Simulation summary

Hf₂SnGeO₈ [Cmmm, #65] | DFT (PBEsol) | average electron effective mass 0.34 m_0
Al3P2As [P3m1] | DFT (PBEsol) | average electron effective mass 0.32 m_0
BaSrC₂O₆ [Pm, #6] | r2SCAN meta-GGA (remark: doubtful) | average electron effective mass 1.43 m_0
Mg3Se2Te [Imm2] | DFT (PBEsol) | average electron effective mass 0.18 m_0